Computed values

HSE06-D3(BJ)//r2SCAN+rVV10 gives the etch step (*O)3SiF + HF(g) → (*O)2SiF2 + *OH (HF breaking the Si-O back bond) on amorphous SiO2 slab carrying 4.1 F atoms per nm² of surface (1.45 nm² slab cell, reaction at the Si with starting bonds of 1.56 Å to F and 1.61, 1.62 and 1.64 Å to O, of which the 1.64 Å one is cleaved) (remark: not checked against measurements; one patch of a glass that a learned potential made; one site of one small amorphous model; the surface is metastable, as it has a lower form) an adsorption energy of the pre-reaction complex (negative if exothermic) of -0.26 eV, a ΔE_rxn from isolated reactants to product of -1.19 eV and a reaction energy from separated reactants to product at the most favorable site found of -1.34 eV.
r2SCAN on HSE06 geometries predicts that a pair made of Hf-site In and interstitial Li in monoclinic hafnia (space group P21/c) (charge +1, spin 1/2, about C1 symmetry, nucleus: O with 2 Hf at 2.06 to 2.13 Å, 1 Li at 2.13 Å and 1 In at 2.15 Å, 4.95 Å from the atom with the most spin) has a Voronoi spin population of the atom of 0.027 electrons.
optB88-vdW//rev-vdW-DF2 gives CH3CH2OH* → CH3CH2O* + H* on Ru(0001) precovered with 2.9 tmm nm⁻² (1.02 nm² cell, tmm: trimethylenemethane) (remark: the same calculation in rev-vdW-DF2 missed its lab check on clean surfaces' barriers) an energy barrier for the surface reaction from the adsorbed initial state of 0.80 eV, an E_a of the reverse step, with the products adsorbed apart as the reference of 1.14 eV and a saddle-point energy with respect to the gaseous reactant of 0.38 eV.
rev-vdW-DF2 predicts that the reaction CH3CH2I* → C2H5* + I* on Rh(111) precovered with 2.5 Me-amd per nm² (1.57 nm² cell, Me-amd: N,N'-dimethylacetamidinate) (remark: this method missed its lab check on clean surfaces' barriers) has an energy barrier for the surface reaction from the adsorbed initial state of 0.37 eV and an E_a of the reverse step, with the products adsorbed apart as the reference of 1.87 eV.